DFT results

When Ti on Al's site paired with interstitial Al in Al3Ti (I4/mmm) (lowest such form found, D022 structure) is calculated with RPBE + dilute-defect thermodynamics (remark: not checked against measurements), the effective formation energy at 300 °C in the stoichiometric crystal is 3.82 eV, the E_f^eff (300 °C, 0.2 at.% excess Al) is 4.73 eV and the E_f^eff (300 °C, 0.2 at.% excess Ti) is 2.89 eV. We ran PBEsol + dilute-defect thermodynamics on Zr_Al–Al_i defect pair in orthorhombic ZrAl (Cmcm) (lowest-energy configuration found) (remark: not checked against measurements) and found that its effective formation energy at 300 °C in the stoichiometric crystal is 3.33 eV, its E_f^eff (300 °C, 0.2 at.% excess Al) is 3.90 eV and its E_f^eff (300 °C, 0.2 at.% excess Zr) is 2.75 eV. When Vac_Ni in orthorhombic Al₃Ni (Pnma) is calculated with RPBE + dilute-defect thermodynamics (remark: the same calculation in r2SCAN missed its lab check on diffusion in compounds), the effective formation energy at 300 °C in the stoichiometric crystal is 0.97 eV, the E_f^eff (300 °C, 0.2 at.% excess Al) is 0.00 eV and the E_f^eff (300 °C, 0.2 at.% excess Ni) is 1.70 eV. We ran PBEsol + dilute-defect thermodynamics on Vac_Ni in orthorhombic Ni₅Al₃ (Cmmm) (special position of multiplicity 4 and point symmetry ..2/m, b axis longer than a) (remark: the same calculation in r2SCAN missed its lab check on diffusion in compounds) and found that its effective formation energy at 300 °C in the stoichiometric crystal is 1.17 eV, its E_f^eff (300 °C, 0.2 at.% excess Al) is 1.01 eV and its E_f^eff (300 °C, 0.2 at.% excess Ni) is 1.34 eV. We ran RPBE + dilute-defect thermodynamics on Ni_Si in cubic Ni₃Si (Pm-3m) (remark: not checked against measurements; uses lower magnetic states in which it wasn't relaxed) and found that its effective formation energy at 300 °C in the stoichiometric crystal is 1.03 eV, its E_f^eff (300 °C, 0.2 at.% excess Ni) is 0.00 eV and its E_f^eff (300 °C, 0.2 at.% excess Si) is 2.06 eV. When Al_Cu in tetragonal CuAl₂ (I4/mcm) is calculated with PBEsol + dilute-defect thermodynamics (remark: not checked against measurements), the effective formation energy at 300 °C in the stoichiometric crystal is 0.68 eV, the E_f^eff (300 °C, 0.2 at.% excess Al) is 0.00 eV and the E_f^eff (300 °C, 0.2 at.% excess Cu) is 1.37 eV. We ran r²SCAN + dilute-defect thermodynamics on Mo on Al's site in Al8Mo3 (C2/m) (site of multiplicity 4 and symmetry m, lowest such form found, cell with β = 101°) (remark: not checked against measurements; uses lower magnetic states in which it wasn't relaxed) and found that its effective formation energy at 300 °C in the stoichiometric crystal is 1.88 eV, its E_f^eff (300 °C, 0.2 at.% excess Al) is 4.02 eV and its E_f^eff (300 °C, 0.2 at.% excess Mo) is -0.01 eV. When Lu vacancy in LuSi (Cmcm) is calculated with r²SCAN + dilute-defect thermodynamics (remark: this method missed its lab check on diffusion in compounds), the effective formation energy at 300 °C in the stoichiometric crystal is 2.11 eV, the E_f^eff (300 °C, 0.2 at.% excess Lu) is 4.22 eV and the E_f^eff (300 °C, 0.2 at.% excess Si) is 0.66 eV.